{"formula": "ZrO2", "sg": "C2/m", "xc": "DFT (r2SCAN)", "net magnetic moment μ [μ_B/atom]": 0.0}
{"formula": "Ba4CaGa2Sb", "sg": "I4/mcm", "xc": "DFT (r2SCAN)", "formation energy [eV per atom]": -0.7}
{"formula": "Zr2InN MAX phase(10-11)", "xc": "DFT (r2SCAN)", "specific surface energy [J/m^2]": 1.6}
{"formula": "Na2Ba4C12H7(0001)", "sg": "P-3m1", "xc": "r²SCAN+rVV10", "specific surface energy [J/m^2]": 0.3}